monoclinic Sn4SSe7 (space group Cm, #8), sheet, 2L by PET-OMat-S+D3(BJ) (machine-learned potential) → cleavage energy Ecl 0.37 J/m^2
MgSn3O4 (space group C2/m), sheet, 2 layers by MACE-MPA-0+D3(BJ) (machine-learned potential) → cleavage energy Ecl 0.54 J/m^2
rhombohedral AlInSe3 (space group R3m, #160), sheet, 1-layer by DFT-LDA → cleavage energy Ecl 0.22 J/m^2
monoclinic RhMnCl6 (space group C2, #5), sheet, 2L by rev-vdW-DF2 → cleavage energy Ecl 0.22 J/m^2
4H(a)-TaSe2, sheet, 4L by rVV10 → cleavage energy Ecl 0.49 J/m^2
monoclinic Sb6S4Te5 (space group Cm, #8), sheet, 2L by rVV10 → cleavage energy Ecl 0.40 J/m^2
tetragonal Nb3Se2 (space group I4/mmm, #139), sheet, 3L by optB88-vdW (remark: doubtful) → cleavage energy Ecl 0.44 J/m^2
γ-InSe (space group R3m), sheet, 1 layer by MACE-MPA-0+D3(BJ) (machine-learned potential) → cleavage energy Ecl 0.28 J/m^2
ZrP2O6F2 (space group P-3m1), sheet, 2 layers by r2SCAN+D3(BJ) → cleavage energy Ecl 0.28 J/m^2
monoclinic In2S3 (space group Cm, #8), sheet, 3L by r2SCAN+D3(BJ) → cleavage energy Ecl 0.30 J/m^2
trigonal V2Pd3S8 (space group P-3m1, #164), sheet, 2L by r2SCAN+D3(BJ)-ATM → cleavage energy Ecl 0.41 J/m^2
rhombohedral CdCl2 (space group R-3m, #166), sheet, 2L by SevenNet-l3i5+D3(BJ) (machine-learned potential) → cleavage energy Ecl 0.20 J/m^2